DFT results

When SrIr2CuGa4 (R-3m, no. 166) is calculated with r2SCAN meta-GGA, the K_0 is 89 GPa.
When Sc6PdAs2S3 (C2/m, no. 12) is calculated with r2SCAN meta-GGA, the K_0 is 96 GPa.
When IrInGe (P4/nmm) is calculated with r2SCAN meta-GGA, the K_0 is 137 GPa.
We ran r2SCAN meta-GGA on CaCu2F8 (I422, no. 97) and found that its K_0 is 39 GPa.